DFT results

crystal; symmetry; case; experiment; method; remark; result
orthorhombic RuCo₃; Cmc2₁; -; -; SevenNet-0 (machine-learned potential); -; bulk modulus 206 GPa
monoclinic Li₄ClI₃; Cm; under an applied pressure of 0.5 GPa; -; PBEsol; -; "unit-cell edge length a 15.66 Å; b 4.335 Å; unit-cell parameter c 7.390 Å; crystal density 3.326 g/cm3; mean nearest-neighbour (NN) spacing 2.523 Å; mean distance between the lithium site and the 4 closest atoms 2.635 Å"
cubic In₄Sb₃P; P4̄3m; -; -; LDA; -; "unit-cell edge length a 6.293 Å; crystal density 5.700 g/cm3; mean nearest-neighbour (NN) spacing 2.655 Å; shortest Sb nearest-neighbour distance 2.776 Å; longest center-to-vertex distance in the Sb coordination polyhedron 2.776 Å"
Al3As2Sb; I-4m2; -; -; r2SCAN; -; "unit-cell edge length a 4.136 Å; unit-cell parameter c 17.51 Å; crystal density 3.910 g/cm3; mean nearest-neighbour (NN) spacing 2.509 Å; shortest Sb nearest-neighbour distance 2.623 Å; longest center-to-vertex distance in the Sb coordination polyhedron 2.623 Å"
tetragonal NbNiSi; P4₂22; -; -; PBE; -; ΔHf -0.09 eV atom⁻¹
orthorhombic InAlN₂; Pmn2₁; under an applied pressure of 1.5 GPa; -; PBE; -; "unit-cell edge length a 3.312 Å; b 5.884 Å; unit-cell parameter c 5.316 Å; crystal density 5.443 g/cm3; mean nearest-neighbour (NN) spacing 1.956 Å; shortest In nearest-neighbour distance 2.133 Å"
orthorhombic Ba₂TiSnO₆; Pmm2; -; -; PBE; -; calculated bandgap energy 1.81 eV
hexagonal Cu₅Al₃; P6̄m2; -; -; SevenNet-l3i5 (machine-learned potential); -; "Voigt–Reuss–Hill shear modulus 25.12 GPa; polycrystalline Young's modulus (Hill) 70.43 GPa; C11 176.5 GPa; C12 120.5 GPa; C13 67.41 GPa; C33 214.4 GPa"
tetragonal barium titanate; P4mm; -; band gap 3.3 eV (perovskite, approximate); GW (G₀W₀@PBE); -; calculated bandgap energy 3.27 eV
hexagonal TiZrN₂; P6̄m2; -; -; PET-OMat-S (machine-learned potential); -; V/N 10.9 Å^3/atom
tetragonal InAlP₂; P4̄m2; uniaxial strain ε = +1.6% along [001]; -; PBEsol; -; "lowest zone-center optical phonon frequency (negative if imaginary) 97.31 cm-1; average high-frequency dielectric constant 9.579"
hexagonal tantalum phosphide (TaP); P6₃mc; -; -; r2SCAN; -; ΔHf -0.15 eV atom⁻¹
orthorhombic Y₃In₄AlN₈; C222; uniaxial strain ε = +1.5% along [100]; -; PBEsol; -; "elastic strain energy 1.955 meV per atom; uniaxial stress (+ tensile, − compressive) 3.367 GPa"
tetragonal Hf₂CN; P4/mmm; ε_biax = +2% in the (100) plane; -; PET-MAD-S 1.6 (machine-learned potential); -; V/N 12.4 Å^3/atom
rhombohedral Ti₂CN; R3̄m; at the lattice parameters of Hf₂CN; -; PBE; -; "electronic density of states near the Fermi level (within about 0.2 eV) 0.452 states/eV per atom; average Fermi velocity 4.604 10⁵ m/s"
TiPd4AlI2; Imm2; -; -; LDA; doubtful: it includes the strain energy of another functional's geometry; ΔHf -0.63 eV atom⁻¹